Calculated properties

Within r2SCAN, Ca3LaTl4 [R-3m] is found to have a colour CIELAB (L*) of 82, a colour CIELAB (a*) of 3, a colour CIELAB (b*) of 1 and a colour CIELAB (C*) of 3.